First-principles data

Crystal & Case & Functional & Remark & Result \\
\hline
an O vacancy with added H near the interface of amorphous HfO2 on amorphous InGaZn4O7 & 1.8 Å into the amorphous InGaZn4O7 from interface 1 & TASK & one site in one model; the glass itself may hold the carrier; the passivant doesn't stay bonded at the defect; includes a wider rearrangement of the stack; the same calculation in HSE06 missed its lab check & transition level above valence band of amorphous InGaZn4O7 (+3/+1) 2.05 eV \\
an O vacancy with added N near the interface of amorphous Al2O3 on amorphous InGaZn4O7 & 1.9 Å into the amorphous Al2O3 from interface 1 & TASK & one site in one model; a metastable level in HSE06; includes a wider rearrangement of the stack; the same calculation in HSE06 missed its lab check & transition level above valence band of amorphous InGaZn4O7 (+4/+3) 0.91 eV \\